When Pb2CGe (space group R3m) is calculated with GGA-PBEsol, the ρ is 8.403 g/cm^3, the average nearest-neighbor distance ⟨d_NN⟩ is 2.442 Å, the cell parameter a is 4.057 Å, the unit-cell edge length c is 41.51 Å and the average distance from the Pb site to its first coordination shell is 2.484 Å.

When Ga2NAs (space group Pm) is calculated with GGA-PBEsol, the ρ is 5.740 g/cm^3, the average nearest-neighbor distance ⟨d_NN⟩ is 2.105 Å, the cell parameter a is 6.201 Å, the cell parameter along the b axis is 3.576 Å, the unit-cell edge length c is 11.92 Å and the cell angle beta (conventional cell) is 90.14 deg.

We ran GGA-PBEsol on tetragonal NbRu and found that its ρ is 10.42 g/cm^3, its average nearest-neighbor distance ⟨d_NN⟩ is 2.725 Å, its cell parameter a is 3.027 Å, its unit-cell edge length c is 3.373 Å and its min. NN distance for Ru is 2.725 Å. As measured, it has a = 3.11 Å (β' martensite, tetragonal, intermediate-temperature phase).

When Fe3Co5 (space group Pmm2) is calculated with GGA-PBE, the ρ is 8.463 g/cm^3, the average nearest-neighbor distance ⟨d_NN⟩ is 2.468 Å, the cell parameter a is 2.503 Å, the cell parameter along the b axis is 7.258 Å, the unit-cell edge length c is 4.992 Å and the average Co-site bond length (12 nearest neighbors) is 2.515 Å.